compound & space group & case & method & remark & result \\
\hline
intermetallic Au4Cu & C2/m & neutral Au on the Cu site (Au(Cu)), 30-atom supercell & r2SCAN & - & density of states within about 0.4 eV of the Fermi level 0.271 states/eV per atom \\
KOsOBr4 & - & Sr atom occupying a K lattice site (Sr(K)) in a sheet, sublattice concentration 1/4 & r2SCAN & - & work function 6.49 eV \\
intermetallic IrNi5 & Amm2 & (010) face, 3.8 Å thin film & LDA & - & net magnetic moment 0.74 μB/atom \\
MgPt6Pd & Fm-3m & neutral Pd-on-Mg antisite, 32-atom cell & r²SCAN+SOC & - & density of states within about 0.4 eV of the Fermi level 1.038 states/eV per atom \\
intermetallic Y2Au2Pb & - & slab cut parallel to the (100) plane, approx. thickness 8 Å, Cu instead of the outermost Au & r2SCAN & - & density of states within about 0.2 eV of the Fermi level 0.637 states/eV per atom \\
silver orthoarsenate & P-43n & Hg atom occupying an Ag lattice site (Hg(Ag)), sublattice concentration 1/12 & LDA & - & density of states within about 0.4 eV of the Fermi level 0.069 states/eV per atom \\
ordered TaW0.5Mo0.5 & P4/mmm & (110) face, 9.1 Å thin film & BEEF-vdW & doubtful: it includes the strain energy of another functional's geometry & surface energy 2.90 J/m2 \\
V2GaC MAX phase & - & Y atom occupying a vanadium lattice site (Y(V)), dopant: Y, 6.25% & HSE06 & - & density of states within about 0.4 eV of the Fermi level 0.392 states/eV per atom \\
Si4CGe3 & Pmm2 & - & PET-OMAD-S (machine-learned potential) & - & volume 17.8 Å³/atom \\
BaPdIn & C2/m & (110) surface, 8.8 Å film & r²SCAN+rVV10 & - & calculated band gap 0.00 eV \\
SrMoNiP2 & I-4m2 & (100) surface, 5.8 Å film & HSE06 & doubtful: it includes the strain energy of another functional's geometry & surface energy 1.50 J/m2 \\
Ca3Ni7Si2 (calcium nickel silicide) & R-3m & - & LDA & - & density of states within about 0.4 eV of the Fermi level 0.576 states/eV per atom \\
intermetallic NbVMo3 & Cmcm & (001) face, 4.4 Å thin film & HSE06 & - & work function 4.51 eV \\
intermetallic Au2CuIn & I4/mmm & (100) face, 8.3 Å thin film & r2SCAN & - & work function 4.36 eV \\
Sc5Sb4S & I4/mmm & (110) surface, 5.7 Å film & SOGGA & - & calculated band gap 0.00 eV \\
YZnRhGe2 (yttrium zinc rhodium germanide) & I-4m2 & - & r2SCAN & - & lattice constant a 4.024 Å; lattice constant c 10.81 Å; density 7.634 g/cm³; mean distance to the nearest neighbour 2.601 Å; shortest distance between two atoms 2.460 Å \\